Simulation summary

Crystal & Symmetry & Case & Theory & Remark & Result \\
\hline
hexagonal Zr$_{3}$Mg & P6$_{3}$/mmc & - & r2SCAN+SOC & doubtful: the average over energy may be far from the value at the Fermi level itself, and can even change the other way & density of states within about 0.2 eV of the Fermi level 1.246 states/eV per atom \\
2H-niobium(IV) sulfide & - & +2.4% equibiaxial strain in (0001) & r2SCAN+D3(BJ) & - & density of states within about 0.2 eV of the Fermi level 0.992 states/eV per atom; energy relative to the unstrained cell 17.23 meV/atom; mean in-plane stress, positive in tension 5.590 GPa \\